Computed values

vacancy-compensated Ca-doped Pca2₁ ZrO2, Ca on 3.12% of cation sites and vacancies on 1.56% of O sites, (111) film, -2% biaxial strain, Zr31CaO63 SQS cell, homogeneous polarization switching via the tetragonal phase by r2SCAN (remark: not checked against measurements) → switching barrier 31.0 meV per formula unit, energy of the reversed state relative to the start, with the dopants left in place 19.3 meV per formula unit, spontaneous polarization (half the charge switched along c) 49.8 μC/cm²
vacancy-compensated Al-doped Pca2₁ HfO2, Al on 6.25% of cation sites and vacancies on 1.56% of O sites, (001) layer under equibiaxial strain of -1%, one Hf30Al2O63 special quasi-random cell, domain-wall-free switching through Pbcm with oxygen displaced across the cation layers by HSE06 on r2SCAN+rVV10 geometries (remark: not checked against measurements) → switching barrier 173.1 meV per formula unit
Gd,Nb-codoped polar orthorhombic ZrO2 (Pca2₁) with 3.12% Gd and 3.12% Nb on the cation sites, no applied stress, one quasirandom Zr30GdNbO64 supercell, single-domain homogeneous reversal by way of the T phase (P4_2/nmc) by r2SCAN+rVV10 (remark: not checked against measurements) → switching barrier 36.5 meV per formula unit, energy of the reversed state relative to the start, with the dopants left in place -2.4 meV per formula unit, spontaneous polarization (half the charge switched along c) 53.4 μC/cm²
vacancy-compensated La-doped Pca2₁ Hf0.5Zr0.5O2, La on 6.25% of cation sites and vacancies on 1.56% of O sites, (001) layer under equibiaxial strain of +3%, one Hf15Zr15La2O63 special quasi-random cell, domain-wall-free switching through Pbcm with oxygen displaced across the cation layers by HSE06 on r2SCAN+rVV10 geometries (remark: not checked against measurements) → switching barrier 194.0 meV per formula unit
AlN (wurtzite), B content 4.17% of cation sites, zero stress, single Al46B2N48 SQS, homogeneous polarization switching via the nonpolar h-BN-like phase by PBEsol (remark: not checked against measurements) → switching barrier 224.5 meV per formula unit, energy of the reversed state relative to the start, with the dopants left in place 0.0 meV per formula unit
Lu,Ta-codoped polar orthorhombic HfO2 (Pca2₁) with 6.25% Lu and 6.25% Ta on the cation sites, no applied stress, one quasirandom Hf28Lu2Ta2O64 supercell, single-domain homogeneous reversal by way of the T phase (P4_2/nmc) by r2SCAN (remark: not checked against measurements) → switching barrier 79.6 meV per formula unit, energy of the reversed state relative to the start, with the dopants left in place -2.7 meV per formula unit, spontaneous polarization (half the charge switched along c) 51.9 μC/cm²
polar orthorhombic (Pca21) HfO2 with Y on 6.25% of the cation sites and F on 3.12% of the anion sites, no applied stress, one quasirandom Hf30Y2O62F2 supercell, single-domain homogeneous reversal by way of the T phase (P4_2/nmc) by LDA (remark: not checked against measurements; the tetragonal structure is distorted) → switching barrier 73.0 meV per formula unit, energy of the reversed state relative to the start, with the dopants left in place 11.3 meV per formula unit, spontaneous polarization (half the charge switched along c) 52.8 μC/cm²
polar orthorhombic (Pca21) ZrO2 with Bi on 6.25% of the cation sites and compensating vacancies on 1.56% of the O sites, stress-free, one quasi-random Zr30Bi2O63 cell, lowest unconstrained path found for polarization reversal in 32 formula units by PBEsol (remark: not checked against measurements) → switching barrier 32.7 meV per formula unit
vacancy-compensated Gd-doped Pca2₁ ZrO2, Gd on 6.25% of cation sites and vacancies on 1.56% of O sites, (001) film under 0% biaxial strain, one quasirandom Zr30Gd2O63 supercell, lowest of the unconstrained polarization-reversal paths found, 32 f.u. reversed by r2SCAN+rVV10 (remark: not checked against measurements) → switching barrier 18.5 meV per formula unit
Ga0.75Sc0.25N (wurtzite), Y content 4.17% of cation sites, 0 GPa, one Ga34Sc12Y2N48 quasirandom supercell, lowest of the unconstrained ferroelectric switching paths found, 48 formula units by r2SCAN (remark: not checked against measurements) → switching barrier 82.1 meV per formula unit
polar orthorhombic (Pca21) HfO2 with Ga on 12.5% of the cation sites and Nb on 12.5% of the cation sites, stress-free, one quasi-random Hf24Ga4Nb4O64 cell, uniform polarization reversal through the tetragonal structure by LDA (remark: not checked against measurements; the tetragonal structure is distorted) → switching barrier 28.0 meV per formula unit, energy of the reversed state relative to the start, with the dopants left in place -6.0 meV per formula unit, spontaneous polarization (half the charge switched along c) 49.2 μC/cm²
Y,Nb-codoped polar orthorhombic ZrO2 (Pca2₁) with 6.25% Y and 6.25% Nb on the cation sites, no applied stress, one quasirandom Zr28Y2Nb2O64 supercell, single-domain homogeneous reversal by way of the T phase (P4_2/nmc) by r2SCAN+rVV10 (remark: not checked against measurements; probably an upper bound) → switching barrier 30.9 meV per formula unit